Calculated properties

| formula | case | functional | remark | result |
|---|---|---|---|---|
| OH* + * → H* + O* on Ru(10-15), with * a surface site | - | harmonic transition-state theory on optB88-vdW//rev-vdW-DF2 | the same calculation in rev-vdW-DF2 missed its lab check on barriers | log10 of the rate constant of the forward reaction in s⁻¹ at 200 °C 4.7; log10 of the rate constant of the forward reaction in s⁻¹ at 300 °C 6.1; log10 of the rate constant of the forward reaction in s⁻¹ at 400 °C 7.2; log10 of the reverse reaction rate per site in s⁻¹ at unit coverages and 300 °C 2.2 |
| a-SiO2 (4.1 OH/nm²) | reaction O-H* + MoO2Br2 → O-MoOBr2(OH)*, 1.45 nm² cell | r2SCAN+rVV10 | not checked against measurements; one patch of a glass that a learned potential made; the slab has a lower form | ΔEr for forming the adsorbed products from the non-interacting reactants -0.39 eV |
| CHCCCH adsorbed on Si-terminated IrSi(011) (axes b < a < c) | - | detailed balance with unit sticking on optB88-vdW//rev-vdW-DF2 | the same calculation in rev-vdW-DF2 missed its lab check on binding energies | log10 k_des(200 °C) in s⁻¹ -10.8; log10 k_des(300 °C) in s⁻¹ -5.7; log10 k_des(400 °C) in s⁻¹ -2.1 |
| bare monoclinic ZrO2(-111) | ligand transfer O* + Hhfac → O-H* + hfac*, which hands hfac to a top Zr atom (originally bonded to 6 O), 1.33 nm² cell | r2SCAN+rVV10 | not checked against measurements; no saddle was found | barrier height measured from the initial state of the reaction path 0.00 eV |
| gaseous NbO(OH)3 | name: trihydroxooxoniobium | r2SCAN-D4//ωB97X-D3(BJ) | not checked against measurements | VIE 11.00 eV; first adiabatic ionization energy 10.16 eV; EA_ad 0.12 eV; anion VDE 1.17 eV |
| Si-N bond scission by aqueous H3PO4 in Si(NHSiH3)(NH2)2-NH2 (a model cluster for Si3N4) | 3 further explicit waters, etchant at 1 mol/L, associative path | PBE0-D3(BJ)/SMD//B3LYP-D4 | this method missed its lab check; in ωB97M-V/SMD it lies below a neighboring minimum, so is no barrier from that side | free energy at 25 °C of the second activated complex (2 hydrogen transfers) relative to the sum of the individual reactant free energies -28.6 kJ mol⁻¹ |
| gaseous Sn(hmds) | name: (bis(trimethylsilyl)amido)tin | ωB97X-D3(BJ) | - | ZPVE 6.262 eV |
| amorphous 5:1:6 indium-gallium-zinc oxide | O atom (bonded to 3 In and 1 Zn; to 2 In and 2 Zn without the defect; 2.70 Å from the defect) at interstitial H (charge -1; as a hydroxyl; nearest metals Zn at 2.3 Å, Zn at 2.4 Å, In at 2.7 Å, In at 2.7 Å and In at 3.1 Å) | HSE06 on r2SCAN geometries | such values missed their lab check; a learned potential made the glass; metals trap two of the electrons, and in HSE06 such forms are almost never as stable as charge +1; includes a lasting rearrangement of the glass | C_Q(¹⁷O) 2.16 MHz |